When the (11-20) surface of BaIrGa2 (R-3m) (8.6 Å film) is calculated with PBEsol, the density of states within about 0.2 eV of the Fermi level is 0.763 states/eV per atom. We ran BEEF-vdW on the ZrTa3Ga2(110) surface (Fmm2, orthorhombic) (film 8.9 angstroms in thickness) and found that its density of states within about 0.2 eV of the Fermi level is 0.820 states/eV per atom.